Simulation summary

formula, space group, system, method, remark, result
Cd2SeTe, P3m1, "(11-20) surface, 8.8 Å film", HSE06+D3(BJ), -, theoretical lowest direct band-gap energy E_dir 2.477 eV
tantalum lead selenide TaPbSe2, "P-6m2, no. 187", "(11-20)-oriented surface, t_film = 3.4 Å", PW91, doubtful, density of electronic states g(E) within roughly 0.2 eV on either side of the Fermi level 0.615 states/eV per atom